First-principles data

| Compound | Symmetry | Method | DOS(E_F) [per eV per atom] |
|---|---|---|---|
| Ni2AlSi | P21 | r2SCAN | 0.36 |
| HfZrCu2Si4 | P4mm | r2SCAN | 0.35 |
| NdPtSn | Pnma | r2SCAN | 0.50 |
| TaCrB4 | P6/mmm | r2SCAN | 0.20 |
| Ba3Y4Te8 | C2/m | r2SCAN+rVV10 | 0.32 |
| Ba3Ag2Zn | Pnma | r2SCAN | 0.76 |
| LaNi2Ga | R-3m | r2SCAN | 0.69 |
| EuFe2P2 | I4/mmm | r2SCAN | 0.25 |
| Hf2TaPd | P4/mmm | r2SCAN | 0.67 |
| PdCrIrO6 | P-31c | r2SCAN | 0.27 |
| Y2InS | R3m | r2SCAN+rVV10 | 0.52 |
| Sr2PtZn3Al4 | P-4m2 | r2SCAN | 0.43 |
| CoCrTe2 | P21/c | r2SCAN+rVV10 | 0.14 |
| ZrTa2Nb3 | P4/mmm | r2SCAN | 1.54 |
| CaPd4Cu2 | I4/mmm | r2SCAN | 0.32 |
| V2Co3Ga | Cmmm | r2SCAN | 0.33 |